Crystal, Space group, System, Theory, Result
orthorhombic Cu2SnTe3, #36, +1% (001) biaxial strain, PBEsol, "density of states within about 0.4 eV of the Fermi level 0.346 states/eV per atom; energy relative to the unstrained cell 1.404 meV/atom; mean in-plane stress, positive in tension 0.912 GPa"
hexagonal Ti5Pb3, #193, -, PBEsol, density of states within about 0.4 eV of the Fermi level 1.042 states/eV per atom
trigonal Pb6GeSi5, #156, -, HSE06, density of states within about 0.4 eV of the Fermi level 0.214 states/eV per atom
monoclinic Y6As5S, #12, "+3% equibiaxial strain in (001), other strain components zero", SCAN+rVV10, density of states within about 0.4 eV of the Fermi level 0.175 states/eV per atom
trigonal Sc3TeS2, #164, -, rev-vdW-DF2, density of states within about 0.4 eV of the Fermi level 0.611 states/eV per atom
Sr4Zn8SnGeSi6, I-42m, -, LDA, density of states within about 0.4 eV of the Fermi level 0.192 states/eV per atom
cubic AlSe2, #205, -, OFR2, density of states within about 0.4 eV of the Fermi level 0.617 states/eV per atom
NbW2Mo8, C2/m, "-2.4% biaxial strain in the (010) plane, other dimensions held", HSE06, "density of states within about 0.4 eV of the Fermi level 0.394 states/eV per atom; energy relative to the unstrained cell 41.35 meV/atom; mean in-plane stress, positive in tension -18.65 GPa"
tetragonal TiCoPtAl, #93, -, PBEsol, density of states within about 0.4 eV of the Fermi level 0.891 states/eV per atom
trigonal TaW3SSe7, #156, -, LDA, density of states within about 0.4 eV of the Fermi level 0.201 states/eV per atom
triclinic C9H7Sb3, #2, -, rVV10, density of states within about 0.4 eV of the Fermi level 0.121 states/eV per atom
Ta2NbMo3, I4/mmm, -, PBEsol, density of states within about 0.4 eV of the Fermi level 0.731 states/eV per atom